According to DFT (PBEsol), AlNb₃C₂ (No. 194) has a lattice constant a of 3.097 Å and a c-axis lattice parameter of 19.05 Å.

At the DFT (PBE) level, InGaN2 (P-4m2) shows a lattice constant a of 3.375 Å and a c-axis lattice parameter of 4.833 Å.

According to DFT-LDA, SnGeS₃Se (No. 12) has a lattice constant a of 12.30 Å, a lattice constant b of 6.981 Å and a c-axis lattice parameter of 7.260 Å.

According to DFT (r2SCAN), a substitutional chlorine impurity at the oxygen site (site 3 of 4) in Cu₃Ba₂YO₇ (No. 47) (with 7.14% chlorine) has a lattice constant a of 3.802 Å, a lattice constant b of 3.896 Å, a c-axis lattice parameter of 13.26 Å, a doped-site bond distance d_avg, averaged over the 2 nearest neighbours of 2.299 Å and a lattice volume change on a per-atom basis of 14.08 %.

According to DFT (PBE), ordered Al₀.₂₅Ga₀.₇₅As (No. 221) has a lattice constant a of 5.376 Å.

At the DFT (PBEsol) level, B₂NP (No. 8) shows a lattice constant a of 15.03 Å, a lattice constant b of 2.867 Å, a c-axis lattice parameter of 4.776 Å, a crystallographic density D_x of 3.225 g/cc, a mean nearest-neighbour distance of 1.672 Å and a cell angle beta (conventional cell) of 90.11 deg.

According to DFT (PBEsol), B2 NiMn (Pm-3m) has a lattice constant a of 2.870 Å. As measured, it has a = 2.97 Å (β, cubic, powder, precipitate isolated from aged Fe-Ni-Mn martensite, X-ray diffraction).

According to DFT (r2SCAN), Si3CGe2 (P3m1) has a lattice constant a of 3.635 Å and a c-axis lattice parameter of 18.31 Å.

According to DFT (PBE), a substitutional zinc impurity at the indium site (next to 1 As and 3 P) in In₃P₂As (No. 156) (site fraction 1/12) has a lattice constant a of 4.223 Å, a c-axis lattice parameter of 10.43 Å, a doped-site bond distance d_avg, averaged over the 4 nearest neighbours of 2.458 Å and a lattice volume change on a per-atom basis of -2.423 %.

According to DFT (PBEsol), Mo₅W₂ (No. 12) has a lattice constant a of 9.410 Å, a lattice constant b of 4.429 Å, a c-axis lattice parameter of 5.197 Å, a crystallographic density D_x of 13.06 g/cc, a mean nearest-neighbour distance of 2.711 Å and a cell angle beta (conventional cell) of 95.70 deg.

According to DFT (PBEsol), a substitutional chlorine impurity at the oxygen site in AlAgO₂ (No. 194) (site fraction 1/16) has a lattice constant a of 2.897 Å, a c-axis lattice parameter of 12.69 Å, a doped-site bond distance d_avg, averaged over the 4 nearest neighbours of 2.324 Å and a lattice volume change on a per-atom basis of 5.241 %.

According to DFT (r2SCAN), a substitutional indium impurity at the tin site in SnBa₂O₄ (No. 55) (site fraction 1/4) has a lattice constant a of 6.437 Å, a lattice constant b of 10.56 Å, a c-axis lattice parameter of 3.505 Å, a doped-site bond distance d_avg, averaged over the 6 nearest neighbours of 2.262 Å and a lattice volume change on a per-atom basis of 0.833 %.

At the DFT (PBEsol) level, CoFe₇ (No. 229) shows a lattice constant a of 5.587 Å.

According to DFT (r2SCAN), a substitutional boron impurity at the carbon site in Ti₄CN₃ (No. 166) (site fraction 1/4) has a lattice constant a of 3.019 Å, a c-axis lattice parameter of 29.66 Å, a doped-site bond distance d_avg, averaged over the 6 nearest neighbours of 2.157 Å and a lattice volume change on a per-atom basis of 0.702 %.

At the DFT (PBE) level, ordered Ge₀.₂₅Si₀.₇₅ (No. 12) shows a lattice constant a of 13.00 Å, a lattice constant b of 3.920 Å, a c-axis lattice parameter of 6.783 Å, a crystallographic density D_x of 3.062 g/cc, a mean nearest-neighbour distance of 2.385 Å and a cell angle beta (conventional cell) of 100.1 deg.

At the DFT (PBE) level, ordered Ga₀.₅Al₀.₅Sb (No. 115) shows a lattice constant a of 4.401 Å and a c-axis lattice parameter of 6.221 Å.

According to DFT (PBEsol), Al₂Ga₃NP₄ (No. 160) has a lattice constant a of 3.735 Å, a c-axis lattice parameter of 45.57 Å, a crystallographic density D_x of 3.628 g/cc, a mean nearest-neighbour distance of 2.221 Å and a smallest interatomic separation of 1.884 Å.

At the DFT (PBEsol) level, ordered Hf₀.₂₅Zr₀.₇₅ (No. 194) shows a lattice constant a of 6.351 Å, a c-axis lattice parameter of 5.085 Å, a crystallographic density D_x of 8.453 g/cc, a mean nearest-neighbour distance of 3.132 Å and a smallest interatomic separation of 3.132 Å.

At the DFT (PBEsol) level, a substitutional cadmium impurity at the indium site (next to 2 As and 2 Sb) in AlGa₃In₂SbAs₅ (No. 8) (site fraction 1/6) shows a lattice constant a of 15.55 Å, a lattice constant b of 4.056 Å, a c-axis lattice parameter of 9.988 Å, a doped-site bond distance d_avg, averaged over the 4 nearest neighbours of 2.656 Å and a lattice volume change on a per-atom basis of -0.887 %.

According to DFT (PBEsol), IrPd2NiSi2 (P3m1) has a lattice constant a of 3.974 Å, a c-axis lattice parameter of 6.032 Å, a crystallographic density D_x of 10.47 g/cc, a mean nearest-neighbour distance of 2.391 Å and a smallest interatomic separation of 2.321 Å.

At the DFT (PBEsol) level, AlCoTi₄N₂ (No. 187) shows a lattice constant a of 2.930 Å, a c-axis lattice parameter of 12.98 Å, a crystallographic density D_x of 5.256 g/cc, a mean nearest-neighbour distance of 2.212 Å and a smallest interatomic separation of 2.052 Å.

According to DFT (PBE), Ga4AlPSb4 (Cm) has a lattice constant a of 14.23 Å, a lattice constant b of 4.306 Å and a c-axis lattice parameter of 10.52 Å.

According to DFT (PBE), anatase TiO₂ (No. 141) has a lattice constant a of 3.803 Å, a c-axis lattice parameter of 9.712 Å, a crystallographic density D_x of 3.777 g/cc, a mean nearest-neighbour distance of 1.948 Å and a smallest interatomic separation of 1.948 Å. In experiments on it, a = 3.784, c = 9.515 Å (anatase) and the density is 3.84 g/cm³ (anatase).

According to DFT (PBEsol), a substitutional zinc impurity at the gallium site in GaInAl₂O₆ (No. 146) (site fraction 1/4) has a lattice constant a of 5.046 Å, a c-axis lattice parameter of 13.44 Å, a doped-site bond distance d_avg, averaged over the 6 nearest neighbours of 2.083 Å and a lattice volume change on a per-atom basis of 0.537 %.

At the DFT (r2SCAN) level, HfTi₂CN₂ (No. 71) shows a lattice constant a of 3.087 Å, a lattice constant b of 4.423 Å and a c-axis lattice parameter of 9.235 Å.

At the DFT (PBEsol) level, a substitutional lead impurity at the gallium site in GaInPAs (No. 160) (site fraction 1/7) shows a lattice constant a of 4.123 Å, a c-axis lattice parameter of 20.18 Å, a doped-site bond distance d_avg, averaged over the 4 nearest neighbours of 2.749 Å and a lattice volume change on a per-atom basis of 2.930 %.

At the DFT (PBE) level, 2H-Si₀.₅Ge₀.₅ shows a lattice constant a of 3.944 Å, a c-axis lattice parameter of 6.510 Å, a crystallographic density D_x of 3.815 g/cc, a mean nearest-neighbour distance of 2.420 Å and a smallest separation between two non-hydrogen atoms of 2.420 Å.

At the DFT (PBE) level, hexagonal close-packed Zn (remark: doubtful: the k-mesh, or the interpolation on it, may be too coarse) shows a lattice constant a of 2.656 Å and a c-axis lattice parameter of 4.904 Å. When Zn (P63/mmc) is measured, a = 2.665, c = 4.947 Å (293 K).

According to DFT (PBEsol), Zr₂CN (No. 166) has a lattice constant a of 3.262 Å and a c-axis lattice parameter of 15.98 Å.

According to DFT-LDA, NiAs-type CuSn has a lattice constant a of 4.076 Å, a c-axis lattice parameter of 4.936 Å, a crystallographic density D_x of 8.521 g/cc, a mean nearest-neighbour distance of 2.563 Å and a smallest interatomic separation of 2.468 Å. Experiment gives it a = 4.198, c = 5.096 Å (NiAs type, 298 K).

According to DFT (PBEsol), a substitutional gallium impurity at the tin site in ordered Sn₀.₂₅Si₀.₇₅ (No. 42) (with 25% gallium) has a lattice constant a of 3.968 Å and a doped-site bond distance d_avg, averaged over the 4 nearest neighbours of 2.436 Å.

According to DFT (PBE), ordered Cd₀.₂₅Zn₀.₇₅O (No. 1) has a lattice constant a of 6.402 Å, a lattice constant b of 6.704 Å and a c-axis lattice parameter of 10.47 Å.